DFT results

r2SCAN with HSE06 band edges predicts that Ar in an interstitial position (Ar<sub>i</sub>) in corundum-type Ga<sub>2</sub>O<sub>3</sub> (using elemental reference phases for the atomic chemical potentials) (remark: a lower state may be missing; not checked against measurements) has a formation energy with Fermi level in mid gap of 9.43 eV and a most stable charge with Fermi level in mid gap of 2 e.
HSE06 predicts that a substitutional Zn impurity at the Mg site (ZnMg) in ordered Mg<sub>0.75</sub>Cd<sub>0.25</sub>Te (P-43m, cubic) (ordered alloy, chemical potentials referenced to the elemental phases) (remark: not checked against measurements) has a formation energy with Fermi level in mid gap of 0.88 eV, a most stable charge with Fermi level in mid gap of 0.00 e and a formation energy with Fermi level at valence band top (charge 0) of 0.88 eV.